DFT results

When SiN* → N* + Si* on Al-terminated Al$_{3}$Ta(110) is calculated with harmonic transition-state theory on r2SCAN+rVV10//rev-vdW-DF2 (remark: the same calculation in rev-vdW-DF2 missed its lab check on barriers), the log₁₀ of the forward rate constant k$_{f}$ (s⁻¹) at 200 °C is 3.2, the log₁₀ of the forward rate constant k$_{f}$ (s⁻¹) at 300 °C is 4.9 and the log₁₀ of the forward rate constant k$_{f}$ (s⁻¹) at 400 °C is 6.1. When polar orthorhombic (Pca21) HfO2 with Be on 3.12% of the cation sites and compensating vacancies on 1.56% of the O sites ((001) film at +2% biaxial strain, one quasi-random Hf31BeO63 cell) is calculated with r2SCAN+rVV10, the crystallographic density is 9.974 g/cm³ and the ω$_{eff}$ of the polar phonons is 285 cm^-1. When a surface Mo atom (bonded to O and 10 Mo, and to O of the adsorbate; 1.1 Å below the adsorbate-free surface's top heavy atom) beside intact adsorbed HCOOH on Mo(110) with half a monolayer of O adsorbed at three-fold hollows in a (2×1) pattern (at a coverage of 0.89/nm²) is calculated with RPBE ΔSCF on r2SCAN+rVV10 geometries (remark: at best metastable, as a reacted form is lower), the Mo 3d5/2 XPS peak position on a Fermi-referenced binding-energy scale calibrated with one measured line is 228.13 eV and the Mo 3d5/2 relative binding energy (substrate line set to zero) is 0.23 eV. When a free-standing 2.37 nm thick (111) film of Ag (space group Fm-3m) (10 atomic layers, 300 K, current along [1-21]) is calculated with PBEsol + non-self-consistent spin-orbit coupling on rescaled r2SCAN geometries (remark: not checked against measurements), the width-normalized ballistic conductance is 25.9 G₀/nm, the ballistic conductance per unit area is 0.856 ×10¹⁵ S/m², the ballistic conductance per unit area relative to bulk is 0.967 and the σ/σ$_{bulk}$ in the constant relaxation time approximation with τ = τ$_{bulk}$ is 0.944. We ran CCSD(T)//ωB97X-D3(BJ) on gaseous CoF(NH2) (name: amidofluorocobalt) (remark: not checked against measurements) and found that its IP_vert is 9.46 eV. We ran CCSD(T)//ωB97X-D3(BJ) on gaseous RhI(CO)3 (name: tricarbonyliodorhodium) (remark: not checked against measurements; probably a little low, as the bonds to iodine come out too short) and found that its vertical electron affinity EA_v is 1.09 eV and its VDE of the anion is 2.50 eV. When an interstitial C atom in the subsurface layers of the Al/Co-terminated CoAl(110) slab (C coverage of 1.5 atoms/nm², most favorable site 2.15 to 4.3 Å beneath the surface) is calculated with r2SCAN+rVV10 on rescaled rev-vdW-DF2 geometries (remark: the same calculation in rev-vdW-DF2 missed its lab check on pure metals; the slab may have a lower magnetic state; a whole plane shifted sideways, so it may depend on the slab's size), the reaction energy for CH$_{4}$(g) → C(absorbed) + 2 H$_{2}$(g) (negative if exothermic) is 4.53 eV and the relative energy vs. surface C is 2.77 eV. When adsorbed CH$_{3}$F on alpha-quartz SiO$_{2}$(0001), 9.7 geminal SiOH/nm² (undissociated, 0.70 molecules/nm²) is calculated with r2SCAN+rVV10, the adsorption-induced deformation energy of the surface is 0.03 eV, the molecular deformation energy on adsorption is 0.00 eV, the adsorbate-surface interaction energy E$_{int}$ at the adsorbed geometry is -0.35 eV, the change in nonlocal dispersion energy on adsorption is -0.13 eV, the ΔZPE_ads is 0.03 eV and the highest adsorbate harmonic frequency is 3133 cm^-1. We ran HSE06 on oxygen vacancy in amorphous In–Ga–Zn–O (In:Ga:Zn = 3:1:2) (Δμ = 0 relative to ½O$_{2}$, E$_{F}$ = CBM, sample 2 with 168 atoms) (remark: a learned potential made the glass; not checked against measurements) and found that its minimum formation energy among the sites for charge +2 is 1.57 eV and its minimum formation energy among the sites for charge 0 is 2.22 eV. We ran r2SCAN ΔSCF on a missing N atom (VN) in orthorhombic Si$_{2}$N$_{2}$O (space group Cmc2$_{1}$) (charge -1, atom: N with 3 Si at 1.70 to 1.93 Å, 2.8 Å from the defect) (remark: such values missed their lab check) and found that its N 1s binding energy shift with respect to the pristine bulk is -1.57 eV, its N 1s BE shift due to initial-state effects, relative to the perfect lattice is -1.22 eV and its ΔE$_{B}$(N 1s) due to final-state effects (vs. the pristine host) is -0.35 eV. When an ordered monolayer of the carboxylic acid C7H6O2 (R-COOH → RCOO* + H*, R = phenyl, H* on a surface anion) on clean monoclinic HfO$_{2}$($\bar{1}$11) (4.58 molecules/nm², 2 per cell) is calculated with r2SCAN+rVV10 on rev-vdW-DF2 geometries (remark: this kind of calculation missed its lab check; such changes were mostly too negative), the vacuum level shift ΔE$_{vac}$ on coating, excluding band bending is -2.05 eV. We ran transition-state theory on r2SCAN+rVV10 on the reaction OH* + Hacac → acac* + H2O (Hacac = acetylacetone (enol)) on β-Si3N4(0001) with 6.0 OH and 6.0 NH per nm² (1.50 nm² cell, gas at 10 Pa) (remark: not checked against measurements; the slab has a lower form) and found that its E$_{A}$ (Arrhenius) for volatile product desorption at 250 °C is 0.37 eV, its base-10 logarithm of the Arrhenius A factor for release of the gaseous product from the surface, in s⁻¹, at 250 °C is 15.8 and its log10 k$_{des}$ (k$_{des}$ in s⁻¹) for the gaseous product at 250 °C is 12.3.